DFT results

Q: What does DFT (PBEsol) give for one Au adatom at the A step of Rh(111), the step with a square microfacet?
A: The distance to the nearest Rh atom at the step's foot is 2.68 angstrom, the Bader charge at the foot of the step is -0.20 e and the absolute Hirshfeld spin magnetic moment at the base of the step is 0.00 μB.